Relaxed structures from a DFT study of these cases:
- an O vacancy with 2 N in place of 2 O beside it near the interface of orthorhombic HfO2(100) on amorphous SiO2
- an O vacancy near the interface of orthorhombic HfO2(100) on amorphous SiO2

They can include metastable forms and reference structures, such as a clean host or a free molecule. Learned potentials proposed many of the starting structures, and made any amorphous part.

A periodic cell (Hf50N2O171Si37, charge +6), relaxed in r2SCAN:
260
Lattice="11.2608 0 0 0.0512 11.2991 0 0 0 25.829" pbc="T T T"
O 6.708 1.063 0.141
O 2.836 5.994 0.078
O 11.166 10.217 0.055
O 4.92 7.664 0.216
O 9.269 1.885 0.317
O 0.347 6.739 0.291
O 7.246 8.832 0.262
O 2.475 10.931 0.347
O 4.844 4.139 0.419
Hf 2.385 1.821 0.97
Hf 9.065 4.063 0.952
Hf 1.086 4.945 1.001
Hf 3.591 9.332 1.118
Hf 4.614 5.893 1.242
Hf 11.265 8.554 1.17
Hf 6.817 10.68 1.236
Hf 5.884 2.766 1.326
Hf 10.424 0.589 1.433
Hf 8.188 7.349 1.372
O 4.221 1.571 1.785
O 6.549 6.152 1.847
O 8.764 10.681 1.759
O 10.867 3.663 1.859
O 1.873 8.415 1.859
O 7.67 3.292 2.42
O 2.017 3.358 2.433
O 5.324 10.047 2.396
O 0.95 1.062 2.471
O 9.886 7.875 2.517
O 3.177 5.545 2.582
O 8.853 5.559 2.565
O 4.166 7.856 2.638
O 6.483 0.999 2.729
O 11.004 10.157 2.688
O 0.712 6.099 2.928
O 5.289 3.959 3.033
O 7.485 8.597 2.989
O 3.026 10.64 3.02
O 9.778 1.584 3.152
Hf 4.613 0.509 3.597
Hf 0.256 2.806 3.616
Hf 7.029 5.067 3.609
Hf 2.422 7.281 3.579
Hf 9.231 9.628 3.677
Hf 5.641 8.547 3.941
Hf 7.935 1.775 4.017
Hf 3.421 4.035 3.962
Hf 10.25 6.262 3.983
Hf 1.271 10.806 3.973
O 3.465 1.935 4.473
O 10.291 4.187 4.527
O 5.802 6.481 4.455
O 1.25 8.715 4.489
O 8.094 11.03 4.561
O 9.542 8.051 5.022
O 5.044 10.305 5.02
O 0.504 1.256 5.072
O 7.296 3.524 5.054
O 2.746 5.782 5.07
O 1.652 3.524 5.187
O 8.42 5.791 5.177
O 3.923 8.04 5.226
O 6.149 1.268 5.296
O 10.685 10.303 5.287
O 4.655 4.228 5.699
O 0.153 6.472 5.728
O 6.923 8.787 5.682
O 2.423 11.019 5.756
O 9.138 1.97 5.878
Hf 9.079 4.061 6.244
Hf 4.574 6.307 6.205
Hf 0.095 8.546 6.247
Hf 2.277 1.789 6.251
Hf 6.836 10.83 6.257
Hf 8.093 7.384 6.53
Hf 10.352 0.527 6.597
Hf 5.848 2.863 6.59
Hf 1.386 5.098 6.6
Hf 3.636 9.617 6.569
O 6.396 6.205 7.083
O 1.925 8.453 7.108
O 4.114 1.712 7.16
O 10.888 3.922 7.201
O 8.642 10.786 7.236
O 9.857 7.928 7.613
O 0.777 1.154 7.735
O 7.642 3.415 7.711
O 3.17 5.632 7.651
O 5.383 10.194 7.654
O 2.039 3.365 7.818
O 8.757 5.653 7.786
O 4.283 7.934 7.829
O 6.495 1.141 7.929
O 11.023 10.154 7.895
O 7.493 8.49 8.324
O 5.298 3.918 8.385
O 0.784 6.202 8.358
O 3.036 10.744 8.392
Hf 2.535 7.391 8.819
Hf 4.684 0.635 8.857
Hf 0.234 2.926 8.895
Hf 6.926 5.25 8.86
Hf 9.195 9.615 8.854
O 9.747 1.639 8.952
Hf 10.168 6.318 9.119
Hf 3.489 4.056 9.223
Hf 5.663 8.643 9.247
Hf 7.716 2.05 9.306
Hf 1.254 10.805 9.26
O 5.647 6.573 9.689
O 1.286 8.752 9.654
O 10.241 4.288 9.824
O 3.517 1.959 9.912
O 8.255 11.244 10.088
O 2.76 5.812 10.198
O 9.603 8.055 10.168
O 5.11 10.438 10.262
O 1.65 3.542 10.362
O 7.193 3.798 10.366
O 8.364 5.971 10.371
O 0.558 1.328 10.453
O 6.078 1.466 10.52
O 10.691 10.278 10.478
O 3.878 8.168 10.557
O 7.051 9.007 10.871
Hf 9.912 0.806 10.975
O 4.579 4.275 11.065
O 11.284 6.461 11.055
O 2.292 10.913 11.178
Hf 0.172 8.466 11.328
O 8.723 2.298 11.397
Hf 2.379 1.683 11.534
Hf 8.976 4.347 11.54
Hf 4.428 6.38 11.465
Hf 6.579 10.946 11.509
Hf 1.336 5.066 11.614
Hf 8.187 7.576 11.771
Hf 5.978 3.079 12.109
O 6.368 6.423 12.138
Hf 3.372 9.514 12.347
O 10.836 3.912 12.351
O 1.764 8.373 12.364
O 9.822 8.61 12.732
O 8.715 11.196 12.732
O 2.739 5.972 12.772
O 3.692 1.044 12.886
O 6.289 1.221 13.042
O 8.844 5.944 13.005
N 1.968 3.261 13.07
O 5.261 10.356 13.059
N 9.884 11.015 13.087
O 7.495 3.962 13.199
O 4.572 7.711 13.199
O 7.272 8.37 13.432
O 4.708 3.428 13.576
Si 6.1 7.3 13.564
Si 0.435 3.678 13.724
Si 4.966 0.534 13.783
O 0.684 5.295 14.091
Si 10.042 9.444 14.111
Si 7.862 5.267 14.178
O 2.826 9.848 14.233
Si 3.253 3.463 14.268
Si 2.181 6.008 14.353
O 0.273 9.205 14.522
O 10.989 2.568 14.594
O 6.547 6.141 14.631
O 3.079 4.892 15.062
O 2.098 7.403 15.095
Si 1.796 9.005 15.129
O 8.935 9.549 15.228
O 4.918 0.734 15.382
O 2.963 2.334 15.395
O 8.744 5.024 15.492
O 0.302 0.298 15.874
Si 11.006 1.802 16.032
O 9.454 1.677 16.434
Si 4.176 1.861 16.36
O 9.549 7.37 16.459
O 5.096 3.192 16.566
Si 9.102 8.907 16.741
O 1.654 9.511 16.663
Si 9.422 5.786 16.78
O 0.606 2.69 17.064
O 10.826 5.045 17.06
Si 0.475 10.531 17.12
O 7.525 3.113 17.383
O 10.33 9.738 17.382
O 7.694 9.043 17.52
O 3.704 1.387 17.841
Si 8.731 2.159 17.802
Si 6.055 3.587 17.813
Si 11.145 3.772 18.038
O 6.099 5.155 18.245
O 8.632 5.618 18.155
O 0.707 0.128 18.439
O 8.211 0.85 18.573
O 9.825 3.029 18.634
Si 7.015 8.872 19.005
O 5.585 2.696 19.077
Si 7.346 5.793 19.096
O 0.827 4.207 19.246
O 5.402 9 19.203
Si 4.25 1.823 19.333
O 7.313 7.356 19.46
O 1.226 6.825 19.574
O 0.638 9.354 19.829
Si 0.335 10.925 19.925
Si 8.446 0.077 19.968
O 7.706 9.97 19.965
O 4.649 0.497 20.147
O 10.049 11.108 20.224
Si 1.201 5.364 20.276
O 3.294 2.666 20.362
O 3.04 8.591 20.431
O 7.527 5.001 20.489
Si 1.487 8.161 20.45
Si 4.633 8.722 20.614
O 2.678 5.141 20.873
O 1.094 0.385 21.082
O 7.985 1.043 21.149
O 5.112 4.339 21.229
O 5.193 7.374 21.331
Si 3.584 3.92 21.375
O 0.196 5.421 21.56
Si 4.689 0.141 21.727
Si 6.608 4.583 21.748
O 4.97 9.852 21.73
O 0.874 7.927 21.944
Si 7.26 1.648 22.419
O 7.198 3.249 22.403
O 3.304 0.488 22.457
Si 1.712 0.625 22.532
O 5.801 0.974 22.542
Si 0.378 6.569 22.691
O 6.519 5.757 22.873
Si 5.492 7.001 22.872
O 3.31 3.712 22.98
O 1.371 2.084 23.171
O 4.094 6.684 23.624
O 10.305 6.653 23.597
O 1.241 10.841 23.642
O 1.581 6.253 23.723
O 6.178 8.218 23.718
O 8.133 1.33 23.764
Si 2.482 2.87 24.071
Si 2.786 6.932 24.546
O 3.376 1.841 24.968
Si 7.917 1.888 25.231
Si 10.143 6.378 25.183
O 2.608 8.432 25.16
Si 5.87 8.681 25.207
Si 1.14 11.052 25.217
O 1.841 3.567 25.465
O 10.657 4.746 25.519
O 7.413 3.388 25.612
O 5.194 10.101 25.62
O 0.598 1.222 25.763
O 8.617 5.839 25.789
O 9.662 7.927 25.799

A periodic cell (Hf50N2O171Si37, charge +3, net moment 1 μB), relaxed in HSE06:
260
Lattice="11.2608 0 0 0.0512 11.2991 0 0 0 25.829" pbc="T T T"
O 2.841 5.987 0.149
O 11.158 10.208 0.054
O 6.714 1.041 0.153
O 4.929 7.636 0.205
O 9.27 1.861 0.299
O 0.315 6.72 0.311
O 7.232 8.819 0.262
O 4.86 4.102 0.442
O 2.444 10.892 0.395
Hf 2.417 1.806 0.918
Hf 9.073 4.067 0.924
Hf 1.072 4.906 0.896
Hf 3.538 9.244 1.025
Hf 4.609 5.857 1.231
Hf 11.242 8.534 1.161
Hf 6.805 10.651 1.249
Hf 5.896 2.748 1.343
Hf 10.43 0.575 1.432
Hf 8.189 7.345 1.373
O 4.227 1.57 1.802
O 8.759 10.675 1.77
O 10.861 3.669 1.853
O 6.539 6.151 1.869
O 1.841 8.406 1.889
O 7.682 3.291 2.419
O 2.026 3.371 2.421
O 5.314 10.051 2.411
O 0.941 1.069 2.485
O 9.88 7.875 2.534
O 8.853 5.559 2.567
O 4.152 7.874 2.621
O 6.487 0.987 2.731
O 3.262 5.554 2.658
O 10.999 10.157 2.691
O 0.732 6.095 2.949
O 7.477 8.612 2.984
O 9.78 1.586 3.143
O 5.312 3.917 3.064
O 3.013 10.667 3.087
Hf 4.595 0.492 3.584
Hf 0.272 2.806 3.586
Hf 7.026 5.06 3.6
Hf 2.412 7.277 3.561
Hf 9.231 9.629 3.678
Hf 5.623 8.547 3.925
Hf 7.937 1.77 4.004
Hf 3.427 4.024 3.968
Hf 10.265 6.251 3.971
Hf 1.255 10.814 3.986
O 3.482 1.93 4.503
O 10.303 4.188 4.528
O 5.81 6.482 4.469
O 1.254 8.722 4.511
O 8.088 11.028 4.557
O 9.548 8.047 5.028
O 5.051 10.301 5.035
O 0.509 1.271 5.098
O 7.302 3.522 5.055
O 2.748 5.783 5.097
O 1.665 3.522 5.183
O 8.427 5.785 5.178
O 3.934 8.039 5.229
O 6.163 1.267 5.307
O 10.674 10.316 5.295
O 4.664 4.227 5.711
O 0.151 6.473 5.733
O 6.929 8.78 5.676
O 9.133 1.972 5.837
O 2.422 11.02 5.783
Hf 2.292 1.781 6.246
Hf 9.081 4.05 6.225
Hf 4.575 6.301 6.196
Hf 0.091 8.559 6.231
Hf 6.84 10.82 6.244
Hf 8.093 7.378 6.521
Hf 10.342 0.569 6.636
Hf 5.854 2.85 6.592
Hf 1.382 5.094 6.588
Hf 3.637 9.613 6.574
O 6.398 6.207 7.094
O 1.928 8.454 7.114
O 4.121 1.72 7.197
O 10.893 3.922 7.192
O 8.645 10.761 7.222
O 9.856 7.922 7.611
O 7.632 3.419 7.702
O 3.17 5.622 7.654
O 5.392 10.189 7.66
O 0.84 1.122 7.756
O 2.02 3.361 7.817
O 8.757 5.646 7.785
O 4.285 7.932 7.834
O 6.511 1.132 7.934
O 11.029 10.148 7.879
O 0.788 6.206 8.349
O 7.5 8.489 8.325
O 5.297 3.927 8.387
O 3.06 10.721 8.418
O 9.757 1.653 8.643
Hf 2.529 7.384 8.803
Hf 9.21 9.614 8.838
Hf 4.713 0.613 8.874
Hf 0.199 2.879 8.871
Hf 6.924 5.233 8.851
Hf 10.172 6.322 9.1
Hf 3.478 4.034 9.195
Hf 5.677 8.644 9.248
Hf 1.248 10.792 9.245
Hf 7.813 2.012 9.271
O 5.654 6.571 9.691
O 1.288 8.732 9.657
O 10.282 4.302 9.818
O 3.543 1.94 9.94
O 8.319 11.243 10.063
O 2.754 5.786 10.184
O 9.606 8.044 10.162
O 5.159 10.431 10.275
O 1.654 3.493 10.354
O 7.22 3.77 10.361
O 8.377 5.96 10.359
O 10.714 10.243 10.434
O 0.486 1.298 10.494
O 6.151 1.446 10.531
O 3.885 8.16 10.558
O 7.065 8.992 10.881
O 4.578 4.272 11.041
O 11.288 6.449 11.049
Hf 9.901 0.631 11.213
O 8.892 2.294 11.196
O 2.291 10.91 11.161
Hf 0.163 8.447 11.332
Hf 4.424 6.365 11.441
Hf 2.343 1.674 11.515
Hf 8.993 4.332 11.495
Hf 6.652 10.943 11.549
Hf 1.319 5.027 11.581
Hf 8.194 7.561 11.775
Hf 5.963 3.071 12.058
O 6.364 6.372 12.124
O 1.769 8.388 12.348
Hf 3.379 9.514 12.309
O 10.83 3.911 12.379
O 2.698 5.966 12.738
O 9.819 8.551 12.731
O 8.596 11.133 12.709
O 3.631 1.03 12.898
O 6.232 1.243 13.033
O 8.835 5.901 12.984
O 5.253 10.366 13.048
N 1.955 3.271 13.059
O 7.52 3.897 13.162
O 4.575 7.659 13.19
N 9.841 11.055 13.177
O 7.255 8.307 13.44
O 4.692 3.428 13.538
Si 6.097 7.231 13.549
Si 0.435 3.684 13.743
Si 4.925 0.54 13.761
Si 7.867 5.21 14.144
O 0.676 5.285 14.128
Si 10.018 9.495 14.053
Si 3.251 3.477 14.239
O 2.838 9.836 14.205
Si 2.167 6.009 14.321
O 0.262 9.264 14.469
O 6.538 6.059 14.602
O 11.023 2.587 14.651
O 3.095 4.915 15.022
O 2.063 7.408 15.047
Si 1.771 9.012 15.069
O 8.94 9.485 15.21
O 4.886 0.744 15.363
O 2.95 2.368 15.383
O 8.746 5 15.467
O 0.322 0.304 15.919
Si 11.009 1.794 16.072
Si 4.16 1.876 16.338
O 9.452 1.66 16.452
O 5.076 3.205 16.542
O 9.553 7.33 16.471
O 1.65 9.483 16.616
Si 9.108 8.871 16.717
Si 9.406 5.752 16.772
O 0.579 2.662 17.142
O 10.801 5.002 17.07
Si 0.487 10.493 17.12
O 7.498 3.102 17.329
O 10.339 9.702 17.356
O 7.703 9.017 17.503
O 3.697 1.394 17.814
Si 8.69 2.148 17.792
Si 6.041 3.591 17.785
Si 11.096 3.756 18.083
O 8.606 5.572 18.134
O 6.09 5.152 18.226
O 0.758 0.026 18.462
O 8.123 0.866 18.569
O 9.764 3.016 18.647
O 5.576 2.694 19.037
Si 7.013 8.84 18.985
Si 7.339 5.778 19.09
O 5.396 8.94 19.183
Si 4.252 1.813 19.308
O 0.739 4.204 19.308
O 7.329 7.337 19.445
O 1.214 6.795 19.629
Si 8.407 0.069 19.944
O 0.549 9.293 19.923
O 7.68 9.959 19.933
Si 0.303 10.87 19.94
O 4.673 0.486 20.099
O 10.014 11.13 20.118
O 3.297 2.639 20.339
Si 1.167 5.343 20.341
O 3.02 8.603 20.383
O 7.503 4.979 20.475
Si 1.48 8.138 20.494
Si 4.612 8.688 20.597
O 2.646 5.074 20.896
O 1.003 0.357 21.111
O 7.97 1.002 21.16
O 5.093 4.319 21.197
O 5.14 7.354 21.343
Si 3.577 3.873 21.387
O 0.183 5.414 21.631
Si 4.666 0.118 21.68
Si 6.578 4.572 21.735
O 4.975 9.838 21.678
O 0.951 7.883 22.009
O 3.263 0.434 22.36
Si 7.226 1.628 22.408
O 7.171 3.227 22.371
Si 1.688 0.611 22.53
O 5.765 0.959 22.507
Si 0.402 6.554 22.765
O 6.48 5.736 22.858
Si 5.443 6.976 22.881
O 3.358 3.625 22.982
O 1.373 2.08 23.138
O 10.312 6.683 23.637
O 4.073 6.654 23.662
O 6.155 8.194 23.711
O 1.242 10.839 23.658
O 8.088 1.317 23.758
O 1.576 6.208 23.811
Si 2.507 2.802 24.078
Si 2.784 6.92 24.619
O 3.317 1.714 24.944
O 2.622 8.444 25.147
Si 7.91 1.866 25.235
Si 10.125 6.385 25.224
Si 5.868 8.662 25.201
Si 1.144 11.039 25.233
O 1.868 3.534 25.45
O 10.622 4.733 25.489
O 7.418 3.365 25.61
O 5.196 10.077 25.617
O 0.592 1.202 25.779
O 8.591 5.844 25.802
O 9.633 7.936 25.817

A periodic cell (Hf50N2O171Si37, charge +2), relaxed in HSE06:
260
Lattice="11.2608 0 0 0.0512 11.2991 0 0 0 25.829" pbc="T T T"
O 9.639 7.938 -0.002
O 11.164 10.203 0.052
O 6.716 1.04 0.158
O 2.853 5.984 0.159
O 4.934 7.629 0.214
O 9.274 1.863 0.299
O 0.323 6.723 0.321
O 7.236 8.818 0.264
O 4.865 4.105 0.44
O 2.447 10.89 0.4
Hf 2.414 1.806 0.931
Hf 9.076 4.071 0.934
Hf 1.079 4.912 0.917
Hf 3.543 9.247 1.046
Hf 11.247 8.537 1.174
Hf 5.894 2.75 1.35
Hf 4.615 5.851 1.252
Hf 6.808 10.649 1.259
Hf 10.432 0.576 1.437
Hf 8.193 7.347 1.384
O 4.227 1.573 1.805
O 8.762 10.676 1.768
O 10.864 3.669 1.856
O 6.547 6.153 1.874
O 1.847 8.403 1.893
O 7.682 3.291 2.421
O 2.025 3.369 2.426
O 5.314 10.045 2.413
O 0.945 1.068 2.484
O 9.883 7.876 2.543
O 8.856 5.56 2.571
O 4.154 7.868 2.631
O 6.481 0.986 2.731
O 3.252 5.549 2.662
O 11.003 10.159 2.689
O 0.732 6.094 2.95
O 7.478 8.616 2.983
O 9.781 1.586 3.137
O 5.31 3.933 3.056
O 3.015 10.665 3.08
Hf 4.597 0.49 3.595
Hf 0.273 2.806 3.598
Hf 7.031 5.061 3.614
Hf 2.415 7.276 3.578
Hf 9.237 9.631 3.691
Hf 5.627 8.544 3.939
Hf 7.937 1.771 4.008
Hf 3.428 4.026 3.984
Hf 10.268 6.252 3.985
Hf 1.258 10.813 3.993
O 3.489 1.932 4.503
O 10.306 4.19 4.527
O 5.812 6.481 4.472
O 1.256 8.724 4.51
O 8.081 11.026 4.548
O 9.545 8.048 5.032
O 5.05 10.299 5.038
O 0.513 1.271 5.095
O 7.297 3.523 5.053
O 2.75 5.782 5.101
O 1.67 3.52 5.187
O 8.432 5.781 5.185
O 3.935 8.037 5.235
O 6.164 1.264 5.306
O 10.676 10.316 5.286
O 4.666 4.225 5.714
O 0.16 6.479 5.729
O 6.928 8.777 5.676
O 9.134 1.975 5.804
O 2.43 11.019 5.777
Hf 9.079 4.044 6.238
Hf 4.575 6.302 6.214
Hf 0.089 8.566 6.24
Hf 2.299 1.778 6.261
Hf 6.84 10.82 6.253
Hf 8.093 7.378 6.537
Hf 10.339 0.582 6.64
Hf 5.851 2.842 6.607
Hf 1.379 5.094 6.602
Hf 3.638 9.614 6.591
O 6.402 6.203 7.098
O 1.928 8.457 7.114
O 4.122 1.717 7.208
O 10.899 3.929 7.183
O 8.651 10.753 7.198
O 9.863 7.915 7.607
O 0.854 1.113 7.746
O 7.627 3.414 7.697
O 3.169 5.616 7.654
O 5.396 10.183 7.663
O 2.012 3.356 7.822
O 8.758 5.642 7.791
O 4.284 7.926 7.836
O 6.509 1.125 7.933
O 11.028 10.15 7.869
O 0.789 6.21 8.347
O 7.504 8.492 8.32
O 5.295 3.927 8.387
O 3.063 10.715 8.421
O 9.753 1.687 8.518
Hf 2.526 7.386 8.815
Hf 9.211 9.624 8.844
Hf 4.73 0.594 8.909
Hf 0.188 2.859 8.874
Hf 6.929 5.222 8.862
Hf 10.173 6.331 9.11
Hf 3.477 4.021 9.2
Hf 7.841 1.983 9.276
Hf 5.683 8.644 9.265
Hf 1.24 10.792 9.251
O 5.655 6.559 9.69
O 1.282 8.728 9.658
O 10.304 4.31 9.816
O 3.549 1.931 9.949
O 8.326 11.239 9.998
O 2.749 5.774 10.177
O 9.604 8.048 10.158
O 5.164 10.416 10.286
O 1.652 3.478 10.357
O 7.228 3.752 10.362
O 8.384 5.952 10.362
O 10.719 10.234 10.421
O 0.474 1.275 10.474
O 6.176 1.43 10.549
O 3.882 8.145 10.549
O 7.047 8.956 10.883
O 4.575 4.262 11.032
O 8.951 2.273 11.131
O 11.286 6.458 11.052
O 2.294 10.905 11.15
Hf 9.877 0.544 11.319
Hf 4.424 6.35 11.436
Hf 0.155 8.459 11.359
Hf 2.32 1.668 11.509
Hf 8.994 4.309 11.485
Hf 1.304 5.021 11.57
Hf 6.721 10.927 11.605
Hf 8.208 7.564 11.796
Hf 5.957 3.059 12.058
O 6.361 6.336 12.125
O 1.788 8.387 12.331
Hf 3.397 9.518 12.282
O 10.822 3.903 12.379
O 8.511 11.011 12.612
O 2.689 5.959 12.719
O 9.811 8.555 12.729
O 3.599 1.023 12.905
O 8.836 5.879 12.979
O 6.191 1.264 13.055
N 1.94 3.273 13.059
O 5.253 10.365 13.055
O 7.531 3.868 13.158
O 4.574 7.632 13.187
N 9.836 11.181 13.256
O 4.676 3.449 13.531
Si 6.092 7.193 13.546
O 7.243 8.274 13.451
Si 0.426 3.695 13.745
Si 4.897 0.535 13.761
Si 10.007 9.622 13.987
Si 7.873 5.187 14.135
O 0.663 5.303 14.105
Si 3.237 3.493 14.231
O 2.849 9.843 14.178
Si 2.153 6.025 14.298
O 0.256 9.326 14.422
O 6.537 6.021 14.602
O 11.02 2.642 14.699
O 3.075 4.932 15.014
O 2.036 7.427 15.012
Si 1.749 9.036 15.018
O 8.956 9.474 15.18
O 4.851 0.741 15.367
O 2.933 2.391 15.385
O 8.756 4.992 15.462
O 0.343 0.328 15.931
Si 11.004 1.803 16.086
Si 4.141 1.883 16.329
O 9.451 1.655 16.48
O 5.066 3.209 16.535
O 9.57 7.328 16.473
O 1.652 9.482 16.578
Si 9.126 8.877 16.674
Si 9.411 5.754 16.761
O 10.801 5.001 17.08
Si 0.5 10.49 17.101
O 0.566 2.651 17.185
O 7.489 3.114 17.323
O 10.348 9.709 17.342
O 7.721 9.018 17.484
O 3.682 1.411 17.814
Si 8.676 2.162 17.801
Si 6.03 3.601 17.772
Si 11.082 3.759 18.1
O 8.598 5.573 18.117
O 6.077 5.163 18.213
O 0.857 11.284 18.462
O 8.08 0.897 18.587
O 9.74 3.034 18.666
O 5.562 2.714 19.032
Si 7.029 8.845 18.96
Si 7.333 5.784 19.071
O 5.411 8.951 19.174
Si 4.243 1.826 19.302
O 0.722 4.214 19.327
O 7.327 7.341 19.433
O 1.224 6.805 19.644
Si 8.408 0.075 19.935
O 7.701 9.955 19.918
Si 0.311 10.869 19.932
O 0.527 9.289 19.971
O 4.672 0.499 20.09
O 10.024 11.167 20.065
O 3.292 2.643 20.345
Si 1.166 5.352 20.353
O 3.028 8.626 20.375
O 7.494 4.985 20.457
Si 1.492 8.147 20.511
Si 4.623 8.703 20.588
O 2.644 5.075 20.906
O 0.993 0.363 21.114
O 7.985 0.971 21.184
O 5.089 4.317 21.206
O 5.138 7.367 21.343
Si 3.574 3.872 21.396
O 0.185 5.426 21.645
Si 4.667 0.131 21.67
Si 6.581 4.577 21.724
O 4.991 9.854 21.668
O 0.992 7.88 22.033
O 3.261 0.433 22.35
O 7.188 3.232 22.349
Si 7.23 1.632 22.408
Si 1.686 0.613 22.531
O 5.759 0.983 22.498
O 6.486 5.744 22.845
Si 0.419 6.557 22.784
Si 5.444 6.981 22.88
O 3.356 3.623 22.991
O 1.373 2.082 23.14
O 10.327 6.694 23.65
O 4.078 6.65 23.662
O 6.153 8.197 23.716
O 1.247 10.841 23.66
O 8.081 1.326 23.763
O 1.588 6.196 23.829
Si 2.504 2.801 24.09
Si 2.796 6.918 24.632
O 3.312 1.709 24.948
Si 7.91 1.869 25.244
Si 10.133 6.389 25.237
O 2.634 8.442 25.152
Si 5.868 8.658 25.211
Si 1.15 11.036 25.237
O 1.869 3.534 25.46
O 10.628 4.738 25.499
O 7.42 3.368 25.614
O 5.198 10.075 25.624
O 0.593 1.199 25.778
O 8.596 5.847 25.806
